With PET-MAD, on a structure that it relaxed and DFT didn't, we obtain for the (001) surface of Re2Si (I4/mmm) a MLIP adsorption energy E_ads of H at the MLIP-relaxed geometry of -0.35 eV, a MLIP adsorption energy E_ads of N at the MLIP-relaxed geometry of -0.11 eV and an E_ads(H) − E_ads(N) (MLIP relaxation and energies) of -0.24 eV. With DFT-r2SCAN, we obtain for AlWReO8 (P3m1) a net spin moment of 0.00 μ_B/atom. Calculations on MoS2: monolayer MoS2 with 1 Cl, 1 N and 1 H added, and 1 S removed, structure f4a218 with DFT-r2SCAN yield an energy change from the start of -5.99 eV. With DFT-HSE06, we obtain for double perovskite LiBa2ReO6 (Fm-3m) a calculated energy gap of 3.25 eV. With DFT-r2SCAN, we obtain for the Tb-Th-Ni compound Tb2ThNi2 (C2/m) a D_calc of 9.50 g/cc, an energy relative to competing phases of 11 meV/atom and a total DOS at the Fermi energy of 0.74 per eV per atom. With VASP (PBEsol with hybrid band edges), we obtain for GaAs, doped with 10^19 cm⁻³ Be, grown at 850 °C with anion share 0.5 (remark: in holes, at the solubility limit) a common logarithm of the doping limit per cubic centimetre of 20.03. With VASP (PBEsol with hybrid band edges), we obtain for lithium-doped ZnO with a dopant concentration of 10^16.3 cm⁻³, grown at 600 °C with anion share 1 and a hydrogen partial pressure of 10^0 bar (remark: hydrogen from H2 or its compound with the anion, whichever gives it the lower chemical potential) an EF(300 K) of 0.565 eV, an acceptor depth of 0.400 eV, a decimal logarithm of the solubility in atoms per cubic centimetre of 19.24 and a thermodynamic supersaturation of -0.396 eV. Calculations on YOBr (P4/nmm) with DFT-r2SCAN yield an optical dielectric constant calculated with r2SCAN of 3.89. Calculations on Y3Sc3CoNi2 (P-62m) with DFT-r2SCAN yield a volume of 21.0 Å³ per atom. With DFT-PBEsol, we obtain for Ba2MgF6 (I4/mmm) a net spin moment of 0.00 μ_B/atom. With DFT-r2SCAN, we obtain for the (110) face of Rh-Cu-Ga compound RhCuGa2 (Cmme) an E_surf of 1.26 J/m^2. With PET-MAD corrected by r2SCAN, by classical dynamics, we obtain for TlCdZrF7 (Cmcm) an activation energy for F diffusion in the perfect crystal from MD with a DFT-corrected potential of 0.54 eV. Calculations on C15b MgCu4Sn (111) with learned potential, on a structure that it relaxed and DFT didn't yield a MLIP adsorption energy E_ads of H at the MLIP-relaxed geometry of -0.74 eV, a CH3 adsorption energy from relaxation with a machine-learned potential of 0.27 eV and a hydrogen adsorption energy minus CH3 adsorption energy, relaxed and evaluated with a machine-learning interatomic potential of -1.00 eV. Calculations on the zirconium molybdenum ruthenium phosphide ZrMoRu2P2 (P2_1/m) with DFT-r2SCAN yield a D_calc of 8.71 g/cc, an energy relative to competing phases of -7 meV/atom, a cohesion energy of 6.01 eV/atom and a total DOS at the Fermi energy of 0.44 per eV per atom. With r2SCAN+rVV10, we obtain for the (101) surface of TiRh (P4/mmm) a work function φ of 4.31 eV. With r2SCAN, with faces that a learned potential relaxed and DFT didn't, we obtain for the tantalum sulfide Ta3S2 (P2_1) an energy of formation of a 5 nm nanocrystal based on surface slabs optimised with an ML potential instead of DFT of -0.701 eV/atom. With PBEsol rigid separation, we obtain for the 2.5 nm HfO2 film on 0.5 nm SiO2 with a top electrode of TaC, 3 N in the oxygen atomic layer and 4 V in the contact layer a work of separation W_sep of 6.89 J/m^2. With DFT-PBE, we obtain for 1H-CaAlSi (10-11) an E_surf of 0.75 J/m^2. With DFT-HSE06, we obtain for threefold vacancy beside Sr in HfO2 at Δμ(O) = −3.9 eV (remark: Fermi level 2 eV below the conduction edge) a ΔEf of 2.73 eV. Calculations on BaSbO2Cl (Cmcm) with r2SCAN+rVV10 yield a D_calc of 5.27 g/cc, an energy relative to competing phases of -58 meV/atom and a cohesion energy of 4.80 eV/atom. With DFT-PBE, we obtain for the F–Si–CH2–Si–Cl dimer under −2% strain a steric and strain contribution to the energy of 0.73 eV per dimer and an ionisation potential of 5.27 eV. With r2SCAN+rVV10, we obtain for Hg3SiO5 (P-1) a net spin moment of 0.00 μ_B/atom. Calculations on the (0001) face of thallium oxide Tl2O (R-3m) with r2SCAN+rVV10 yield an E_surf of 0.19 J/m^2. Calculations on 1100 °C-grown WSe2 + 40% WS2 alloy (anion share 0.6, Ta dopant at 10^20.7 atoms/cm³) with VASP (PBEsol) yield a log10 p (cm^-3) of 20.70 and a thermodynamic supersaturation of -0.327 eV. With RPBE, we obtain for full-Heusler Ni2MnAl (210) a RPBE Ead(OH) of -1.19 eV, an E_ads(Cl) from RPBE of -1.61 eV and a difference in adsorption energy (Cl minus OH) calculated with the RPBE functional of -0.42 eV. Calculations on the point defect H_i in lithium arsenide LiAs (P2_1/c) with the study of a defect (r2SCAN, against HSE06's band edges) yield a defect formation enthalpy at mid-gap EF under the growth conditions most favourable to the defect of 1.56 eV and a ΔE_form(H_i, q = +1) at the VBM of 1.07 eV. With DFT-HSE06, we obtain for Cs2Ge2O3 (Pnma) a calculated energy gap of 3.73 eV. Calculations on the barium lead aluminum fluoride Ba3PbAlF5 (R-3m) with DFT-r2SCAN yield a D_calc of 5.47 g/cc, an energy relative to competing phases of 63 meV/atom and a cohesion energy of 4.86 eV/atom. Calculations on the (001) face of Th-Bi compound ThBi2 (P4/nmm) with DFT-PBE yield a work function φ of 4.41 eV. Calculations on cinnabar HgTe with DFT-HSE06 yield a calculated energy gap of 1.05 eV. As measured, HgTe (zincblende, F-43m) has a band gap of 0.0 eV (298 K, zero-gap, direct). Calculations on the TDMATi precursor at 180 °C with B3LYP-D3(BJ) energies with OrbMol vibrations in transition-state theory and a hole-coating simulation yield a log₁₀ θ (slower surface) of -3.86. With r2SCAN+rVV10, we obtain for KCoO2 (P4/nmm) a formation energy from the elements of -1.50 eV/atom.